Crystal & Symmetry & Case & Method & Mean outward NN displacement Δr around the defect [Å] & Maximum change in position of a host atom [Å] \\
\hline
InGa$_6$Sb$_7$ & P1 & neutral vacancy on the Sb sublattice (site 4 of 4), 28-atom cell & r2SCAN meta-GGA & -0.314 & 1.177 \\
Ag$_2$Zn$_5$Al & I4/mmm & neutral vacancy on the Ag sublattice, 32-atom cell & r2SCAN meta-GGA & -0.075 & 0.092 \\
Sn3SbBi3 & P-1 & neutral Bi vacancy (next to 2 Bi, 1 Sb and 3 Sn), 28-atom cell & DFT (PBEsol) & -0.426 & 1.679 \\
Ni$_6$InSb & P$\bar{6}$m2 & neutral vacancy on the Ni sublattice (site 1 of 2), 24-atom cell & r2SCAN meta-GGA & -0.012 & 0.092 \\
Yb$_4$Bi$_3$ & I$\bar{4}$3d & neutral antisite Yb on the Bi sublattice, 28-atom cell & DFT (PBEsol) & 0.210 & 0.243 \\
ZrTaCo$_4$ & F$\bar{4}$3m & neutral vacancy on the Zr sublattice, 24-atom cell & r2SCAN meta-GGA & -0.103 & 0.391 \\
YScCu & I4mm & neutral antisite Y on the Sc sublattice, 27-atom cell & r2SCAN meta-GGA & 0.129 & 0.130 \\
Mg$_3$Hf$_2$TiN$_6$ & C2/m & neutral vacancy on the Mg sublattice (site 2 of 2), 36-atom cell & r2SCAN meta-GGA & 0.085 & 0.121 \\
Ba$_2$CuO$_2$F & R$\bar{3}$m & neutral vacancy on the O sublattice, 42-atom cell & r2SCAN meta-GGA & -0.116 & 0.171 \\
HfPt$_3$Se$_8$ & P$\bar{3}$m1 & neutral vacancy on the Pt sublattice (site 2 of 2), 36-atom cell & r2SCAN+D3(BJ) & 0.060 & 0.295 \\
Sc2CrPt9 & P4/mmm & neutral Pt-on-Sc antisite, 24-atom cell & r2SCAN meta-GGA & 0.004 & 0.071 \\
K$_2$CdSn & Cmcm & neutral vacancy on the Sn sublattice, 32-atom cell & r2SCAN meta-GGA & -0.069 & 0.200 \\
GdAu2In & Fm-3m & neutral Au vacancy, 32-atom cell & DFT (PBEsol) & -0.019 & 0.059 \\
ScCoCuIn & F-43m & neutral In vacancy, 32-atom cell & DFT (PBEsol) & -0.105 & 0.122 \\
YGa$_6$ & P4/nbm & neutral antisite Y on the Ga sublattice (5-fold site), 28-atom cell & r2SCAN meta-GGA & 0.341 & 0.690 \\
RuAgBi$_2$O$_6$ & R3 & neutral vacancy on the Bi sublattice (site 2 of 2), 30-atom cell & r2SCAN meta-GGA & 0.177 & 0.294 \\